Computed values

When the reaction SiHCl3* → SiHCl2* + Cl* on Si-terminated C54-TiSi2(111) precovered with 4.4 CH3CH(CH3)O per nm² (1.36 nm² cell) is calculated with harmonic transition-state theory on RPBE//rev-vdW-DF2 (remark: the surface itself rearranges; the layer rearranges into a lower form than its reference; the layer has a lower arrangement that the search missed; counts from the reactant's rearranged layer; the search may have missed a lower arrangement of the layer; the barrier may be too low, as DFT didn't follow the whole path; a lower path may have been missed; the reactant is unbound in this method, so this means little), the log10 of the forward rate constant in s⁻¹ at 200 °C is -14.6, the log10 of the forward rate constant in s⁻¹ at 300 °C is -9.8 and the log10 of the forward rate constant in s⁻¹ at 400 °C is -6.4.
When the reaction In(CH3)3(g) + H* → In(CH3)2* + CH4(g) (exchange with a surface group; the molecule's C atom bonds to the surface group's H atom, and the rest of the molecule stays on the surface) at a surface P atom on H-covered InP(001)-2×2 (one hydrogen atom per dimer, 1.39 nm² surface cell) is calculated with RPBE//r2SCAN+rVV10 (remark: not checked against measurements), the energy of reaction from isolated reactants to isolated products, at the best site identified is -1.08 eV, the reaction energy to the adsorbed product state, referenced to the separated reactants, before desorption is -1.00 eV and the E$_{des}$ of the gaseous product is -0.16 eV.